Crystal & Symmetry & Functional & Theoretical min. direct gap [eV] \\
\hline
Cs2HgGeSe4 & I-4 & DD-r2SCANH & 2.372 \\